{"formula": "Cu2In3Ga3P4S4", "sg": "I222", "xc": "r2SCAN", "atomic volume [Å³/atom]": 21.3}
{"formula": "La2Pt2Au", "sg": "P4/mbm", "xc": "r2SCAN", "atomic volume [Å³/atom]": 23.9}